DFT results

crystal & space group & system & theory & work function Φ [eV] \\
\hline
Al2Cu & P2/m & (001) surface, 19.6 Å film & r²SCAN+rVV10 & 4.37 \\
(11-20) Cr2NCl surface & P3m1, #156 & 6.3 Å thick film & PBE & 4.60 \\
(010) RhCo surface & Amm2, #38 & 5.5 Å thick film & PBEsol & 4.97 \\
(100) NiZnSn8 surface & C222, #21 & 12.9 Å thick film & PBEsol & 4.05 \\
(11-20) TaWN2 surface & P-6m2, #187 & 8.7 Å thick film & PBE & 4.08 \\
(11-20) ordered Zr0.25Ti0.75N surface & R-3m, #166 & 7.7 Å thick film & r2SCAN & 2.74 \\
Ru3Sb & Pm-3m & (111) surface, 6.8 Å film & PBEsol & 4.55 \\
Hf2ZrSnSe8 & - & sheet & PBE & 5.76 \\
(100) D022 VAl3 surface & - & 7.5 Å thick film & PBEsol & 4.52 \\
(001) FeSi-type CoGe surface & - & 9.2 Å thick film & PBEsol & 4.56 \\
(100) SrCu2As2 surface & I4/mmm, #139 & 8.3 Å thick film & PBEsol & 3.52 \\
(110) BaMg2Tl surface & Fm-3m, #225 & 5.4 Å thick film & PBE+D3(BJ) & 2.27 \\